With PBEsol, we obtain for wurtzite AlN doped with 41.7% Lu on the cation sites (stress-free, one quasi-random Al28Lu20N48 cell) a κ_⊥ (static, perpendicular to c, fixed strain) of 10.12 and a static dielectric constant parallel to c at constant strain, ε_∥^S of 13.30.
With LDA, we obtain for wurtzite AlN with Mg on 16.7% of the cation sites and Zr on 16.7% of the cation sites ((0001) film at -2% biaxial strain, one quasi-random Al32Mg8Zr8N48 cell) (remark: not checked against measurements) a κ_⊥ (static, perpendicular to c, fixed strain) of 9.79 and a static dielectric constant parallel to c at constant strain, ε_∥^S of 12.52.
With r²SCAN, we obtain for (Be, Hf)-codoped w-GaN with Be on 25% and Hf on 25% of cation sites (stress-free, one quasi-random Ga24Be12Hf12N48 cell) (remark: not checked against measurements) a κ_⊥ (static, perpendicular to c, fixed strain) of 12.16 and a static dielectric constant parallel to c at constant strain, ε_∥^S of 18.56.
With r²SCAN+rVV10, we obtain for (Mg, Si)-codoped w-AlN with Mg on 8.33% and Si on 8.33% of cation sites ((0001) film at +2% biaxial strain, one quasi-random Al40Mg4Si4N48 cell) (remark: not checked against measurements) a κ_⊥ (static, perpendicular to c, fixed strain) of 8.34 and a static dielectric constant parallel to c at constant strain, ε_∥^S of 9.71.